We ran r2SCAN+rVV10 on an inhibitor layer of butylsilane (bound by SiH3(nBu) + H* → SiC4H11* + H2) on amorphous HfO2 with 6.7 OH/nm² (1.19 nm² supercell, coverage of 0.8 molecules/nm²) (remark: one patch of a glass that a learned potential made; this layer may not form) and found that its fraction of the surface covered by the molecules' van der Waals spheres is 0.31, its diameter of the widest opening is 7.4 Å and its mean height of the molecules' top atoms above the surface is 3.4 Å.